Simulation summary

When Sr2ZrSnO6 (P21/c) is calculated with r2SCAN, the volume is 14 Å3/atom.
When La2Pd4Zn3Ge (No. 115) is calculated with r2SCAN, the unscreened free-electron (Drude) plasma energy is 3.82 eV, the unscreened plasma energy (minimum over polarisation directions) is 2.75 eV, the lowest volume plasmon energy Ep is 11.49 eV, the LSPR quality factor −ε′/ε″ (λ = 633 nm) is 0.44, the solar absorptance αs (opaque) is 38 % and the visible light transmittance of a 10 nm film is 33 %.
We ran r²SCAN+U on K3Zn2MnF9 (No. 123) and found that its modulus of the manganese nuclear quadrupole coupling e²Qq/h is 23.2 MHz and its highest-frequency Mn NQR line is 6.96 MHz.
We ran r²SCAN+rVV10 on Sr3TaP4 (No. 62) and found that its Fermi-level DOS projected onto Sr 4d orbitals (per eV per Sr atom) is 0.042, its Fermi-level DOS projected onto Ta 5d orbitals (per eV per Ta atom) is 0.20 and its Fermi-level DOS projected onto P 3p orbitals (per eV per P atom) is 0.070.
We ran r2SCAN on La3ThPa2N6 (No. 12) and found that its plasma frequency is 3.00 eV, its rms electron group velocity at EF is 4.03 ×10⁵ m/s, its product of electrical resistivity ρ and carrier mean free path λ is 23.1 ×10⁻¹⁶ Ω m², its minimum plasma frequency is 2.74 eV, its plasma frequency along the direction where it is highest is 3.29 eV and its best-axis ρλ is 19.9 ×10⁻¹⁶ Ω m².
When CaZn3 (No. 166) is calculated with r2SCAN, the mean Bader effective charge QB of Ca is 1.32 e and the mean Bader effective charge QB of Zn is -0.44 e.
We ran r²SCAN+U on Co3(PO4)4 (P21/c) and found that its volume magnetization μ0M is 0.20 T.
When Tl2TeI4Cl2 (No. 12) is calculated with r²SCAN+rVV10, the average atomic basin volume of thallium from Bader analysis is 33.5 Å3, the average atomic basin volume of tellurium from Bader analysis is 20.5 Å3, the average atomic basin volume of iodine from Bader analysis is 43.4 Å3 and the average atomic basin volume of chlorine from Bader analysis is 30.0 Å3.
We ran r²SCAN+rVV10 on Re2Te3Se (No. 2) and found that its Re–Se nearest-neighbor distance is 2.47 Å and its Re–Te nearest-neighbor distance is 2.59 Å.
When SrLa2Te3 (No. 71) is calculated with r²SCAN+rVV10, the DOS(EF) (with SOC) is 0.50 per eV per atom.
We ran r²SCAN+rVV10 on Ni3PdTe8 (No. 12) and found that its Fermi-level DOS projected onto Ni 3d orbitals (per eV per Ni atom) is 0.43, its Fermi-level DOS projected onto Pd 4d orbitals (per eV per Pd atom) is 0.20, its Fermi-level DOS projected onto Te 5s orbitals (per eV per Te atom) is 0.013 and its Fermi-level DOS projected onto Te 5p orbitals (per eV per Te atom) is 0.53.
We ran r²SCAN shifted to the HSE06 gap on CsO3 (No. 14) and found that its refractive index in the long-wavelength limit is 1.61, its ion-clamped dielectric constant is 2.59, its refractive index at a wavelength of 589 nm is 1.64, its long-wavelength Δn is 0.255, its birefringence Δn at 589 nm is 0.303 and its Abbe value is 21.
We ran r2SCAN on BaZr2F10 (No. 15) and found that its number of electrons in occupied 5p states per Ba atom is 6.0, its barycentre of the filled part of the Ba 5p band referenced to the valence band edge Ev is -8.14 eV, its number of electrons in occupied 4d states per Zr atom is 1.5, its barycentre of the filled part of the Zr 4d band referenced to the valence band edge Ev is -2.65 eV, its number of electrons in occupied 2p states per F atom is 5.6 and its barycentre of the filled part of the F 2p band referenced to the valence band edge Ev is -1.47 eV.
When Zr3Al3C5 (No. 194) is calculated with r2SCAN, the volume-normalised absorption cross-section of a small spherical particle in water over 400–700 nm is 11 μm²/μm³ and the volume-normalised absorption cross-section of a small spherical particle in water over 700–1350 nm is 8.6 μm²/μm³.
When La3Mg2Zn (No. 65) is calculated with r2SCAN, the E_form is -0.2 eV/atom.
When Sr4Ag3Al (Pmm2) is calculated with r2SCAN, the Ag–Al nearest-neighbor distance is 2.74 Å, the Ag–Ag nearest-neighbor distance is 2.86 Å, the Sr–Ag nearest-neighbor distance is 3.27 Å and the Sr–Al nearest-neighbor distance is 3.34 Å.